Simulation summary

r2SCAN+D3(BJ) run on C8H18N2Te4 [#12], at 0.5 gigapascals (remark: without LO-TO splitting) finished: highest phonon wavenumber at q = 0 (without LO–TO splitting) = 3120 1/cm
DFT (LDA) run on TiNb4 [I4/m] finished: calculated band-gap energy = 0.00 eV
PBEsol+DMFT run on Co2Al [#194], lattice fixed to that of Pd2Al finished: largest long-lived d-shell local moment in the paramagnetic state = 1.342 μB, largest instantaneous d-shell magnetic moment = 1.770 μB, quasiparticle mass enhancement = 3.846
DFT-r2SCAN run on AsGaO2S [#99] finished: harmonic average of the effective mass of holes over crystal directions = 0.568 m0
HSE06+D3(BJ) run on C4MnNSe5 [C2/c] finished: electron effective mass = 1.50 m0
evGW0@r2SCAN run on Na2Sb2SeS3 [#12] finished: calculated band-gap energy = 1.60 eV
HSE06+D3 run on N3Cl [#36], at 2 gigapascals finished: calculated direct band gap = 3.696 eV
MS-B86bl run on NdIrSb [#109], at 3 gigapascals finished: average DOS within approximately ±0.2 eV of the Fermi level = 0.582 states/eV per atom, spin polarization near the Fermi level = 24.84 %, largest atomic spin magnetic moment = 2.792 μB
r2SCANh run on AgIn2AsSe2 [#119] finished: cell volume per atom = 28.0 A^3/atom
DFT-HSE06 run on Sn6PdSe2 [#189] finished: cell volume per atom = 25.2 A^3/atom
DFT-r2SCAN run on Sr4Te3 [R-3m] finished: cell volume per atom = 41.5 A^3/atom
EAM (force field) run on Fe2CoPd3 [#10] finished: bulk modulus B0 = 183 GPa